Simulation summary

Crystal, Symmetry, Case, Theory, Remark, Result
ordered SnS0.5Te0.5, P4/mmm, constrained to the Ge2STe lattice, r2SCAN, -, mean nearest-neighbour distance 2.862 Å; average of the 6 shortest interatomic distances from the Sn site 2.863 Å
Mg6SeTe5, P3m1, [1-100]–[0001] shear strain: +3.6%, PBE, -, mean nearest-neighbour distance 2.751 Å; minimum first-shell coordination distance d_min of Mg 2.588 Å; maximum first-shell bond length around magnesium 2.824 Å
ordered Mg0.25Zn0.75S0.25Se0.75, Pm, "+2% biaxial strain parallel to (001), zero out-of-plane strain", r2SCAN, -, mean nearest-neighbour distance 2.457 Å; minimum first-shell coordination distance d_min of S 2.386 Å; maximum first-shell bond length around sulfur 2.504 Å
GeBiSbS4, R3m, constrained to the GeBiSbSe4 lattice, rev-vdW-DF2, -, mean nearest-neighbour distance 2.723 Å; average first-shell bond length around the S site 2.887 Å
YSc2InN4, Cm, "under uniaxial strain of +1.5% in the [100] direction, other dimensions fixed", PBEsol, -, mean nearest-neighbour distance 2.283 Å; minimum first-shell coordination distance d_min of Sc 2.224 Å; maximum first-shell bond length around scandium 2.394 Å
TlBiSeTe, R3m, "-3% biaxial strain parallel to (0001), zero out-of-plane strain", PBEsol, -, mean nearest-neighbour distance 3.009 Å; minimum first-shell coordination distance d_min of Se 2.948 Å; maximum first-shell bond length around selenium 3.075 Å
Li3FeN2, Ibam, +3.6% shear strain between [001] and [100], PBE, -, mean nearest-neighbour distance 1.985 Å; minimum first-shell coordination distance d_min of N 1.900 Å; maximum first-shell bond length around nitrogen 2.196 Å
In3ScAl2N6, P31m, constrained to the In3Al2GaN6 lattice, PBEsol, -, mean nearest-neighbour distance 1.967 Å; average of the 4 shortest interatomic distances from the Sc site 2.116 Å
CoO, I-4m2, [110]–[001] shear strain: +2.4%, PBE, -, mean nearest-neighbour distance 1.946 Å; minimum first-shell coordination distance d_min of Co 1.946 Å; maximum first-shell bond length around cobalt 1.954 Å
WMoN2, P3m1, "+3% biaxial strain in the (0001) plane, other dimensions held", r2SCAN, -, mean nearest-neighbour distance 2.193 Å; minimum first-shell coordination distance d_min of N 2.154 Å; maximum first-shell bond length around nitrogen 2.308 Å
SnSi3, P3m1, "+3.6% uniaxial strain along [1-100], other dimensions held", r2SCAN, -, mean nearest-neighbour distance 2.440 Å; minimum first-shell coordination distance d_min of Sn 2.551 Å; maximum first-shell bond length around tin 2.623 Å
Ag2Se, P212121, "+1.5% biaxial strain parallel to (001), zero out-of-plane strain", r2SCAN, -, mean nearest-neighbour distance 2.680 Å; minimum first-shell coordination distance d_min of Ag 2.673 Å; maximum first-shell bond length around silver 3.574 Å
Ga3SbTe6, -, sheet, PBEsol, -, mean nearest-neighbour distance 2.658 Å; height difference Δz between the highest and lowest atoms 7.992 Å; lattice constant a 4.132 Å; length of lattice vector b 6.859 Å; average of the 6 shortest interatomic distances from the Ga site 2.957 Å
ordered Cd0.5Hg0.5Se, P-4m2, constrained to the ZnHgSe2 lattice, LDA, -, mean nearest-neighbour distance 2.517 Å; average of the 4 shortest interatomic distances from the Cd site 2.511 Å
CdTi2SnO6, R3, [0001]–[11-20] shear strain: +3.6%, PBEsol, -, mean nearest-neighbour distance 1.960 Å; minimum first-shell coordination distance d_min of Ti 1.880 Å; maximum first-shell bond length around titanium 2.106 Å
ErCoAuB2, I-4m2, on the lattice of ErCoCuB2, PBEsol, -, mean nearest-neighbour distance 2.102 Å; average of the 4 shortest interatomic distances from the Au site 2.216 Å
PdSnSb2, R3m, constrained to the NiSnSb2 lattice, LDA, -, mean nearest-neighbour distance 2.548 Å; average of the 4 shortest interatomic distances from the Pd site 2.491 Å
ordered In0.5Ga0.5S, -, "2D form, uniaxial strain of +1.5% in the sheet plane, transverse to the shortest primitive vector", PBEsol, -, mean nearest-neighbour distance 2.431 Å; height difference Δz between the highest and lowest atoms 4.891 Å; minimum first-shell coordination distance d_min of S 2.374 Å; maximum first-shell bond length around sulfur 2.493 Å; in-plane strain perpendicular to the loading direction -0.398 %
VCrCl6, -, "2D form, ε_yy = +1%, other strain components zero, y in-plane and ⊥ shortest lattice vector", PBEsol, "doubtful: the cells may differ in a second way, such as a distortion that only some of them made, so their differences needn't come from the stated change", mean nearest-neighbour distance 2.328 Å; height difference Δz between the highest and lowest atoms 2.689 Å; minimum first-shell coordination distance d_min of Cl 2.321 Å; maximum first-shell bond length around chlorine 2.388 Å
WTiMo2Te8, Pm, "+4.5% biaxial strain parallel to (010), zero out-of-plane strain", PBE+D3(BJ), -, mean nearest-neighbour distance 2.751 Å; minimum first-shell coordination distance d_min of Ti 2.738 Å; maximum first-shell bond length around titanium 3.041 Å
In4Al2As3Sb3, P3m1, "under uniaxial strain of +1.6% in the [11-20] direction, other dimensions fixed", PBEsol, -, mean nearest-neighbour distance 2.638 Å; minimum first-shell coordination distance d_min of Sb 2.671 Å; maximum first-shell bond length around antimony 2.843 Å
ordered HfTa0.5Nb0.5C2, C2/m, [010]–[100] shear strain: +3.38%, r2SCAN, -, mean nearest-neighbour distance 2.233 Å; minimum first-shell coordination distance d_min of Ta 2.215 Å; maximum first-shell bond length around tantalum 2.272 Å
Pt2AgZn, Pmmm, "+2% biaxial strain parallel to (100), zero out-of-plane strain", PBEsol, -, mean nearest-neighbour distance 2.742 Å; minimum first-shell coordination distance d_min of Pt 2.716 Å; maximum first-shell bond length around platinum 3.128 Å
Hf2ZrWC4, C2/m, "-1.5% biaxial strain parallel to (100), zero out-of-plane strain", r2SCAN, -, mean nearest-neighbour distance 2.230 Å; minimum first-shell coordination distance d_min of Zr 2.279 Å; maximum first-shell bond length around zirconium 2.283 Å
AlPb2TaO6, Pmm2, constrained to the ScPb2TaO6 lattice, PBEsol, -, mean nearest-neighbour distance 2.037 Å; average of the 6 shortest interatomic distances from the Al site 2.051 Å
ordered NiGe0.5Si0.5, Pmc21, "under uniaxial strain of +3% in the [100] direction, other dimensions fixed", PBEsol, -, mean nearest-neighbour distance 2.307 Å; minimum first-shell coordination distance d_min of Ge 2.332 Å; maximum first-shell bond length around germanium 2.445 Å
YInTe2Cl2, -, "2D form, biaxially strained in plane by +2.4%", PBE, -, mean nearest-neighbour distance 2.695 Å; height difference Δz between the highest and lowest atoms 3.435 Å; minimum first-shell coordination distance d_min of Y 2.671 Å; maximum first-shell bond length around yttrium 3.196 Å
VPt2Se4Te2, C2/m, "+1.6% uniaxial strain along [010], other dimensions held", PBE+D3(BJ), -, mean nearest-neighbour distance 2.562 Å; minimum first-shell coordination distance d_min of Se 2.527 Å; maximum first-shell bond length around selenium 2.580 Å
Fe5Co3, C2/m, "+2.4% biaxial strain parallel to (001), zero out-of-plane strain", PBEsol, -, mean nearest-neighbour distance 2.429 Å; minimum first-shell coordination distance d_min of Fe 2.426 Å; maximum first-shell bond length around iron 2.486 Å
TiW2NbO8, Pmmm, constrained to the TiV2NbO8 lattice, PBE, -, mean nearest-neighbour distance 1.942 Å; average of the 6 shortest interatomic distances from the W site 1.984 Å
LuAlO3, C2/m, constrained to the InAlO3 lattice, PBE, -, mean nearest-neighbour distance 1.947 Å; average of the 6 shortest interatomic distances from the Lu site 2.233 Å
HfMn6Sn6, P6/mmm, "+1.5% biaxial strain parallel to (0001), zero out-of-plane strain", PBE, -, mean nearest-neighbour distance 2.761 Å; minimum first-shell coordination distance d_min of Mn 2.722 Å; maximum first-shell bond length around manganese 2.830 Å